Calculated properties

1. tetragonal IrRhCoAl3 (#99), (110) surface, 6.2 Å slab: r²SCAN+rVV10 workfunction 4.99 eV
2. MgPtPd4 (Cmmm), (100) surface, 5.9 Å film: mBEEF workfunction 4.85 eV
3. MgAg5Ga6 (C2/m), (010) surface, 4.4 Å film: PBEsol workfunction 4.60 eV
4. rhombohedral In3Se2 (#166), (10-11) surface, 3.5 Å slab: HSE06 (remark: doubtful) workfunction 4.06 eV
5. Au4GeBi2 (P21/m), (110) surface, 9.0 Å film: mTASK workfunction 3.77 eV
6. BaAg2Ge2 (I4/mmm), (100) surface, 6.8 Å film: PBEsol workfunction 3.73 eV
7. orthorhombic YNiGe2 (#63), (100) surface, 10.1 Å slab: SOGGA workfunction 4.05 eV
8. monoclinic WReS4 (#8), nanosheet, 2 ML: r²SCAN+D3(BJ) workfunction 4.36 eV